Computed values

* bare Mo(110) versus amorphous SiO2 with 4.1 OH per nm², initial uptake of HfCl4 after the inhibitor butanal (100 Pa; a full layer wherever it stays), precursor at 10 Pa: transition-state theory on r2SCAN+rVV10 (no better than guessing on published processes) (remark: this method missed its lab check on sticking probabilities; first steps on ideal surfaces, not a film's selectivity; one patch of a glass that a learned potential made; the limits are for a further step that takes 1 s or no time; the slab has a lower form; this approach missed its lab check on selectivity; uptake on Mo(110) may be too high) lower estimate of log10 of the relative uptake rate, Mo(110) vs. SiO$_{2}$, at T = 150 °C -21.0, lower estimate of log10 of the relative uptake rate, Mo(110) vs. SiO$_{2}$, at T = 250 °C -20.1, lower estimate of log10 of the relative uptake rate, Mo(110) vs. SiO$_{2}$, at T = 350 °C -19.6, upper bound of log_10(r_Mo(110)/r_SiO$_{2}$), r = uptake rate, at 150 °C -8.0, upper bound of log_10(r_Mo(110)/r_SiO$_{2}$), r = uptake rate, at 250 °C -7.2, upper bound of log_10(r_Mo(110)/r_SiO$_{2}$), r = uptake rate, at 350 °C -6.6